Simulation summary

r2SCAN+rVV10 run on CaSnSb2 [I4/mcm, tetragonal] finished: Re εr at 633 nm wavelength = 11, imaginary permittivity ε″ at 633 nm = 26
r²SCAN run on HfTa2N4 [Cmcm] finished: Re εr at 633 nm wavelength = 0.76, imaginary permittivity ε″ at 633 nm = 7.7
r²SCAN run on WNi2Ir [I-4m2, tetragonal] finished: Re εr at 633 nm wavelength = 9.9, imaginary permittivity ε″ at 633 nm = 32
r²SCAN run on epsilon-Ti2N [P42/mnm] finished: Re εr at 633 nm wavelength = 5.7, imaginary permittivity ε″ at 633 nm = 19
r²SCAN run on La6In5Ga [Cmmm] finished: Re εr at 633 nm wavelength = -2.1, imaginary permittivity ε″ at 633 nm = 22
r²SCAN run on ordered Hf0.5Ti0.5In [P4/mmm, tetragonal] finished: Re εr at 633 nm wavelength = 3.6, imaginary permittivity ε″ at 633 nm = 17
r2SCAN+rVV10 run on SrLa2SbN [P4/mmm, tetragonal] finished: Re εr at 633 nm wavelength = 0.12, imaginary permittivity ε″ at 633 nm = 2.9
r²SCAN run on SrIr [P63/mmc, hexagonal] finished: Re εr at 633 nm wavelength = 2.9, imaginary permittivity ε″ at 633 nm = 15
r²SCAN run on La3Y2 [R-3m, rhombohedral] finished: Re εr at 633 nm wavelength = -8.3, imaginary permittivity ε″ at 633 nm = 25
r2SCAN+U run on SrAmVO4 [I4mm] finished: Re εr at 633 nm wavelength = 2.5, imaginary permittivity ε″ at 633 nm = 0.25
r²SCAN run on NbRhPdAu [I-4m2, tetragonal] finished: Re εr at 633 nm wavelength = 5.5, imaginary permittivity ε″ at 633 nm = 32
r²SCAN run on Sc6Ru5Al [Immm, orthorhombic] finished: Re εr at 633 nm wavelength = 1.5, imaginary permittivity ε″ at 633 nm = 14